Computed values

trigonal MnFePtNi9 (P3m1) (ε_biax = -2.4% in the (0001) plane) was studied in DFT-PBE, where its calculated band gap equals 0.0 eV. trigonal InGa3TeSe3 (P3m1) was studied in PBE+D3(BJ), where its formation energy per atom equals -0.5 eV per atom. monoclinic Li4Mn3GaO8 (C2) was studied in PBE+U, where its largest local spin magnetic moment μ_spin equals 3.850 μB. Within MACE-MPA-0 (machine-learned potential), monoclinic TlBiTeSe (C2/m) is found to have a bulk elastic modulus of 29 GPa. monoclinic PdBr2 (palladium(II) bromide) (C2/c) (shear strain of +2.4% between the [001] and [010] directions) was studied in PBE+D3(BJ), where its conduction-band effective mass equals 0.59 m₀. monoclinic RuFeTe2Se2 (P2/m) was studied in PET-OMat-S (machine-learned potential) (remark: without LO-TO splitting), where its ω_max(Γ) equals 279 cm-1. orthorhombic Ir4CoCu4Al7 (Cmm2) (ε_biax = -2.25% in the (100) plane) was studied in DFT (LDA), where its longest Al–neighbour distance in the first coordination sphere equals 3.145 Å and its strain along the (100) plane normal equals 1.896 %. rhombohedral Li2NbBiO6 (R-3) (+1.5% uniaxial deformation along [0001]) was studied in DFT-PBE, where its conduction-band effective mass equals 0.69 m₀.